Calculated properties

When Ca3Al2As4 (space group C2/c) is calculated with r²SCAN, the bulk modulus B is 55 GPa.
We ran r²SCAN+rVV10 on a (102)-oriented ZnSnSb$_2$ surface (space group I$\bar{4}$2d) and found that its surface energy γ is 0.68 J/m^2.
We ran r²SCAN on a (001)-oriented AgRuO$_4$ surface (space group I4$_1$/a) and found that its work function is 5.90 eV.
We ran PBEsol+U+V (U and V by linear response) on VO2(B) (space group C2/m) (element: V) and found that its maximum local magnetic moment (PBEsol+U+V) is 0.86 μB.